Simulation summary

rev-vdW-DF2 gives Te replacing S (site 4 of 4) in SnW2S4Se2 (P1, #1) (sublattice concentration 1/16) (remark: doubtful: it includes the strain energy of another functional's geometry) a substitution energy of 0.98 eV. DFT (PBEsol) predicts that the (100) surface of Fe2PdNi2 (P4/mbm) (13.5 Å film) has an electron work function of 4.47 eV. HSE06 hybrid DFT gives the (010) surface of InGa2BAs4 (Cm) (3.9 Å film) a calculated minimum direct band gap of 2.301 eV. SevenNet-0+D3(BJ) (machine-learned potential) predicts that a sheet of In2TeSe (P-3m1) (1 layer) has a cleaving energy of 0.32 J m⁻².